Computed values

Crystal  System  Functional  Absolute frequency of the imaginary mode [cm^-1]  sum of Hirshfeld charges on the atoms of the first reactant [e]
the transition state of the gas-phase silylation Ta((CH3)3CN)(N(CH3)2)3 + SiH2Cl2 → Ta((CH3)3CN)(N(CH3)2)2(SiHCl2) + HN(CH3)2  singlet path  ωB97X-D3(BJ)  685  0.38
transition state of the gas-phase protolysis MgCp2 + HCOOH → Mg(HCOO)Cp + CpH  singlet pathway  ωB97X-D3(BJ)  1207  0.11
transition state of the gas-phase ligand exchange Ti(N(CH3)2)4 + BCl3 → Ti(N(CH3)2)3Cl + BCl2N(CH3)2  singlet pathway  ωB97X-D3(BJ)  108  0.21
first-order saddle point on the gas-phase protolysis pathway from TiCl3F + HF to TiCl2F2 + HCl  singlet pathway  ωB97X-D3(BJ)  539  0.02